crystal  case  functional  remark  Si–N distance between the reacting atoms in the transition state [Å]  Hf–O distance between the reacting atoms in the transition state [Å]  Si–O distance between the reacting atoms in the transition state [Å]  Hf–N distance between the reacting atoms in the transition state [Å]
a-HfO2 with an OH site density of 6.7 sites/nm²  reaction O-[C2H6ClSi]* + Hf(NMe2)4 → O-Hf(NMe2)3* + [C2H6ClSi]NMe2 (Hf(NMe2)4 = tetrakis(dimethylamido)hafnium) at a full inhibitor layer of dichlorodimethylsilane (bound by SiMe2Cl2 + H* → SiC2H6Cl* + HCl; 3.3 per nm²), less one molecule per cell,, surface cell area 1.19 nm²  r2SCAN+rVV10  an unconfirmed saddle; one patch of a glass that a learned potential made  1.78  2.10  2.45  2.60